DFT results

With RPBE, we obtain for gold diffusion in the Cu lattice (remark: the same calculation in r2SCAN missed its lab check) a substitutional Au energy relative to the most stable Au site there of 0.00 eV and an energy of the Au_Cu–V_Cu pair relative to the most stable Au state there of 0.87 eV.